CdSnS3 in R-3, rhombohedral / r2SCAN+D3(BJ) / formation energy from the elements: -0.7 eV/atom
ordered Sn0.125Ge0.25Si0.625 in I-42m, tetragonal / AM05 / formation energy from the elements: 0.1 eV/atom